## the reaction Ru(C6H6)(chd)* → Ru(C6H6)* + chd* on Ru(0001), chd: 1,3-cyclohexadiene
rev-vdW-DF2 results
remark: this method puts whole depositions too far uphill
reaction energy at infinite separation of the adsorbed species: -2.25 eV

## OH-terminated amorphous SiO2 (4.1 OH/nm²), reaction O-H* + O-Mo(NtBu)2(NMe2)* → (O)2Mo(NtBu)2* + HNMe2 (later ligand exchange; following O-H* + Mo(NtBu)2(NMe2)2 → O-Mo(NtBu)2(NMe2)* + HNMe2; the grafted Mo is bonded to one O of the surface), A = 1.45 nm² per surface cell
RPBE//r2SCAN+rVV10 results
remark: not checked against measurements; may be largely strain; one patch of a glass that a learned potential made
energy of reaction to the separated products: 0.23 eV
ΔE(ads. products), pre-desorption reaction energy: 0.50 eV
ΔE_des of the gaseous product: -0.27 eV

## SiHCl* decomposition to SiCl* + H* on the Si termination of C49-TiSi2(021) in the a < c < b cell setting
r2SCAN+rVV10//rev-vdW-DF2 results
remark: not checked against measurements
reaction energy at infinite separation of the adsorbed species: -0.50 eV

## clean Cu(111), reaction HfCl4 → HfCl3* + Cl* at a full inhibitor layer of butyl(dimethylamino)dimethylsilane (bound by SiMe2(nBu)(NMe2) → SiC8H20N* + ½ H2; 1.3 per nm²), A = 1.48 nm² per cell
optB88-vdW//r2SCAN+rVV10 results
remark: not checked against measurements
ΔE, separated reactants → adsorbed products: -0.61 eV

## CH3CH(ads) → CH3C(ads) + H(ads) on NiAl(110) with mixed Al/Ni termination
optB88-vdW//rev-vdW-DF2 results
remark: not checked against measurements
reaction energy at infinite separation of the adsorbed species: -0.32 eV

## the reaction cyclo[CH(SiCl)CHCHCHCH]* → cyclo[CH(Si)CHCHCHCH]* + Cl* on Ru/Si-terminated CsCl-type RuSi(110)
optB88-vdW//rev-vdW-DF2 results
remark: not checked against measurements
reaction energy at infinite separation of the adsorbed species: 0.89 eV

## reaction Al(CH3CH(CH3)O)(N(CH3)2)2* → Al(N(CH3)2)2* + CH3CH(CH3)O* on Al-terminated γ-TiAl(110)
rev-vdW-DF2 results
remark: this method puts whole depositions too far uphill
reaction energy at infinite separation of the adsorbed species: 0.05 eV

## reaction Al(N(CH3)2)(Cp)* → Al(N(CH3)2)* + (Cp)* on Al-terminated Al3Ta(110)
optB88-vdW//rev-vdW-DF2 results
remark: this method puts whole depositions too far uphill
reaction energy at infinite separation of the adsorbed species: 0.63 eV